First-principles data

r2SCAN+rVV10 run on clean Si(001)-2×1 with rebonded SB steps, reaction SiH3CH3(g) → SiH2CH3* + H* (dissociative adsorption) at the two atoms of the upper terrace's last dimer (bare Si and bare Si), 4.73 nm² cell (remark: this method missed its lab check on barriers; the steps were kept buckled, though a level form with spins is lower in some methods) finished: ΔETS with reactants at infinite separation as reference = -0.20 eV, reverse activation barrier Ea(rev) = 1.99 eV
PBE0-D3(BJ)//ωB97X-D3(BJ) run on the gas-phase dissociative electron attachment e⁻ + ScH(vinyl)2 → Sc(vinyl)2 + H⁻ (remark: not checked against measurements) finished: reaction threshold energy from thermochemistry at 0 K = 2.46 eV